First-principles data

Task: estimate the r2SCAN+rVV10 result for anatase TiO$_2$ co-doped with 1 Ga and 1 Sb on Ti sites per 16 formula units (lowest arrangement found, stress-free) (remark: this method missed its lab check; these methods wrongly put other TiO2 phases below rutile).
Answer: relative phase energy E − E(rutile) 38.5 meV per formula unit

Q: What does HSE06 on r2SCAN+rVV10 geometries give for anatase-type TiO$_2$ with 4 substitutional Sb and 1 vacancy, all on the Ti sublattice, per 12-formula-unit cell (lowest arrangement found, stress-free) (remark: the same calculation in r2SCAN+rVV10 missed its lab check; the rutile cell can't hold a distortion that may lower it; these methods wrongly put other TiO2 phases below rutile)?
A: The relative phase energy E − E(rutile) is -13.0 meV per formula unit.

Q: What does r2SCAN+rVV10 give for the 16-formula-unit cell of α-PbO$_2$-phase TiO$_2$ containing 2 In and 1 W in place of Ti atoms (lowest arrangement found, stress-free) (remark: this method missed its lab check; the rutile cell can't hold a distortion that may lower it; these methods wrongly put other TiO2 phases below rutile; the α-PbO2-type cell's phonons weren't tested)?
A: The relative phase energy E − E(rutile) is -47.2 meV per formula unit.

Task: estimate the PBEsol result for the 12-formula-unit cell of α-PbO$_2$-phase TiO$_2$ containing 4 Zn and 8 Sb in place of Ti atoms (lowest arrangement found, stress-free) (remark: the same calculation in r2SCAN+rVV10 missed its lab check; these methods wrongly put other TiO2 phases below rutile; the α-PbO2-type cell's phonons weren't tested).
Answer: relative phase energy E − E(rutile) 148.7 meV per formula unit